At the r2SCAN+rVV10//rev-vdW-DF2 level, the reaction Rh(C2H4)2(Cp)* → Rh(cyclo[CCHCHCHCH])(C2H4)2* + H* on Rh(100) (remark: the same calculation in rev-vdW-DF2 missed its lab check; an adsorbate's ring lies on the surface, and has nearly left its metal; the barrier may be far too high, as the path may not begin at the reactant's lowest pose) shows an activation barrier from the adsorbed reactant of 0.38 eV.

According to r2SCAN+rVV10//rev-vdW-DF2, the H-transfer step from adsorbed CH3CCHC to the Ir(100) surface, CH3CCHC* → CH2CCHC* + H* (remark: the same calculation in rev-vdW-DF2 missed its lab check) has an activation barrier from the adsorbed reactant of 0.70 eV.

According to rev-vdW-DF2, dissociation of adsorbed Al(CH3CH(CH2)CH3)2(CH2CHCH2) into adsorbed Al(CH3CH(CH2)CH3)2 and adsorbed CH2CHCH2 on Al-terminated Ni2Al3(10-11) (remark: this method missed its lab check) has an activation barrier from the adsorbed reactant of 0.06 eV and an energy of the transition state relative to the gas-phase reactant of -2.38 eV.

At the rev-vdW-DF2 level, the reaction CH3CH2I* → CH3CHI* + H* on Ru(0001) precovered with 2.5 acac per nm² (1.59 nm² cell, acac: acetylacetonate) (remark: this method missed its lab check on clean surfaces' barriers; the barrier may be too high, as the path starts above the reactants' lowest state) shows an activation barrier from the adsorbed reactant of 1.94 eV, a reverse activation barrier from the separately adsorbed products of 0.98 eV and an energy of the transition state relative to the gas-phase reactant of 0.32 eV.

According to RPBE//rev-vdW-DF2, *CH3CC → *CH2CC + *H on NiAl(100) (Al-terminated) has an activation barrier from the adsorbed reactant of 1.33 eV.

According to rev-vdW-DF2, the reaction CH3CNH* → CH2CNH* + H* on Pt(111) (remark: this method missed its lab check) has an activation barrier from the adsorbed reactant of 1.34 eV.

According to r2SCAN+rVV10//rev-vdW-DF2, the reaction Ru(tmm)(CO)3* → Ru(CO)3* + tmm* on Al-terminated RuAl(100) precovered with 6.2 CH3 per nm² (1.61 nm² cell, tmm: trimethylenemethane) (remark: the same calculation in rev-vdW-DF2 missed its lab check on clean surfaces' barriers; a lower path may have been missed; DFT didn't follow the whole path; the saddle is mainly another motion than the bond's breaking) has an activation barrier from the adsorbed reactant of 1.53 eV and an energy of the transition state relative to the gas-phase reactant of 0.71 eV.

At the RPBE//rev-vdW-DF2 level, the transfer of one hydrogen atom from CH3CH(CH3)OH* to the surface, leaving CH3C(CH3)OH*, on Mo(110) initially covered with 2.3 Cp rings/nm² (1.75 nm² surface supercell) (remark: the reactant is unbound in this method, so this means little) shows an activation barrier from the adsorbed reactant of 1.15 eV.

According to rev-vdW-DF2, the surface reaction Co(acac)(a) → Co(a) + acac(a) over Co/Si-terminated CoSi2(110) (acac: acetylacetonate) (remark: this method missed its lab check; the barrier may be too low, as DFT didn't follow the whole path) has an activation barrier from the adsorbed reactant of 0.66 eV.

According to r2SCAN+rVV10//rev-vdW-DF2, the reaction SiH2I2* → SiHI2* + H* on Si-terminated C54-TiSi2(111) precovered with 5.9 I per nm² (1.36 nm² cell) (remark: the same calculation in rev-vdW-DF2 missed its lab check on clean surfaces' barriers; the layer has a lower arrangement that the search missed; the surface itself rearranges; only an estimate, as no saddle converged) has an activation barrier from the adsorbed reactant of 1.38 eV and an energy of the transition state relative to the gas-phase reactant of 0.88 eV.

According to rev-vdW-DF2, the reaction Al(iPr-amd)I2* → Al(iPr-amd)I* + I* on Al/Cu-terminated θ-CuAl2(101) (iPr-amd: N,N'-diisopropylacetamidinate) (remark: this method missed its lab check) has an activation barrier from the adsorbed reactant of 0.10 eV and an energy of the transition state relative to the gas-phase reactant of -1.25 eV.

According to rev-vdW-DF2, the HCN* → CN* + H* step on the (001) face of Al/Cu-terminated η2-CuAl, indexed with b < c < a (remark: this method missed its lab check) has an activation barrier from the adsorbed reactant of 0.67 eV and an energy of the transition state relative to the gas-phase reactant of -0.72 eV.